DFT results

one F atom replacing one O atom in amorphous In-Ga-Zn oxide (In:Ga:Zn atomic ratio 1:1:2) by HSE06 (relaxed in HSE06) (remark: a learned potential made the glass; not checked against measurements) -> standard deviation over sites of the Fermi level, counted upwards from the conduction band minimum, at which the ion takes two electrons and parts into a neutral O vacancy and a distant ion (charge +1) 0.22 eV
one F atom replacing one O atom in amorphous In-Ga-Zn oxide (In:Ga:Zn atomic ratio 5:1:3) by DD-PBE0 (remark: a learned potential made the glass; not checked against measurements; the sites that gave a value needn't be typical; some of the neutral vacancies are shallow in r2SCAN, and may ionise in a larger cell) -> standard deviation over sites of the Fermi level, counted upwards from the conduction band minimum, at which the ion takes two electrons and parts into a neutral O vacancy and a distant ion (charge +1) 0.27 eV